DFT results

formula, space group, system, measured, functional, remark, result
θ-Al₂O₃, -, "(100) surface, 11.5 Å film", Al2O3 (phase not stated): mean surface energy 0.905 J/m² (polycrystal), r2SCAN meta-GGA, -, surface energy 0.80 J m-2
monoclinic InAl₅As₆, "C2, monoclinic", "(100) surface, 12.2 Å film", -, HSE06 hybrid DFT, -, calculated lowest direct bandgap 1.747 eV
monoclinic SnGe₄Si, "Pm, monoclinic", "neutral Si antisite on the Sn site (next to 4 Ge), 24-atom cell, from the pure elements", -, r²SCAN+rVV10, doubtful: it includes the strain energy of another functional's geometry, defect formation energy -0.01 eV
Cu2HgGeS2Te2, Fmm2, "Zn substituting for Cu, 1 in 8", -, GGA-PBEsol, -, DOS near E_F (about ±0.4 eV) 0.167 states/eV per atom
monoclinic HfVSe₄, "P2₁/m, monoclinic", "two-dimensional structure, 2 layers", -, HSE06+D3(BJ), "doubtful: the cells may be in different spin or electronic states, so their differences needn't come from the stated change", work function Φ 6.10 eV
cubic Hf₂MoPd, "Fm-3m, cubic", -, -, GGA-PBEsol, without LO-TO splitting, ω_max(Γ) 193 cm⁻¹
Hf3IrAu2Al3, P-62m, "(10-10) surface, 17.3 Å film", -, r2SCAN meta-GGA, -, mean nearest-neighbor separation 2.617 Å; film thickness measured between the outermost atomic centers 15.92 Å; minimum nearest-neighbour distance 2.526 Å
cubic ZrSc₃N₄, "Pm-3m, cubic", "neutral Sc-site vacancy, 32-atom cell, from the pure elements", -, GGA-PBEsol, -, defect formation energy 6.34 eV